Simulation summary

| Crystal | Space group | Case | Method | Result |
|---|---|---|---|---|
| CaHfSiO₅ | #15 | electron carriers | HSE06+SOC | S (900 K, doping 1e+18 cm⁻³) -635 μV/K; S (900 K, doping 1e+19 cm⁻³) -438 μV/K; S (900 K, doping 1e+20 cm⁻³) -254 μV/K; S (900 K, doping 1e+21 cm⁻³) -111 μV/K |
| Sc₆TeO₁₂ | #148 | hole transport | HSE06+SOC | S (300 K, doping 1e+18 cm⁻³) 732 μV/K; S (300 K, doping 1e+19 cm⁻³) 534 μV/K; S (300 K, doping 1e+20 cm⁻³) 342 μV/K; S (300 K, doping 1e+21 cm⁻³) 178 μV/K |
| RbBiO₂ | #15 | - | r2SCAN | electron Fröhlich parameter α_e 3.03; electron polaron binding energy 139 meV; electron effective mass including polaronic renormalisation 1.8 m0; Frohlich coupling strength for holes 4.55; E_b (hole polaron) 204 meV; mean energy of the longitudinal polar phonons 43 meV |
| KErS2 | R-3m | electrons | r²SCAN+SOC | S (600 K, doping 1e+18 cm⁻³) -626 μV/K; S (600 K, doping 1e+19 cm⁻³) -428 μV/K; S (600 K, doping 1e+20 cm⁻³) -236 μV/K; S (600 K, doping 1e+21 cm⁻³) -83 μV/K |
| Rb2Ni(SO4)2·6H2O | P21/c | - | r²SCAN+U | specific isochoric heat capacity c_v at T = 298 K 0.775 J/(g K) |
| La₂TiVO₆ | #14 | temp. 600 K | r²SCAN+U | 50% quantile of the κ_L-weighted phonon frequency distribution 52 cm-1; 90% quantile of the κ_L-weighted phonon frequency distribution 199 cm-1 |
| Al2GeBr8 | C2/m | - | r²SCAN+rVV10 | root mean square displacement (RMSD) of Br along the crystallographic a axis at 298 K 0.184 Å; RMS atomic displacement (Br, b axis, 298 K) 0.217 Å; rms thermal displacement of Br atoms parallel to c at 298 K 0.185 Å |
| BiNiO3 | R3 | at 600 K | r²SCAN+U | κ_L,a 2.8 W/(m·K); phonon thermal conductivity along b 2.8 W/(m·K); lattice thermal conductivity along the c axis 2.5 W/(m·K) |